Simulation summary

## Cu$_2$HgS$_2$ (C2/m)
HSE06 results
theoretical band gap: 1.08 eV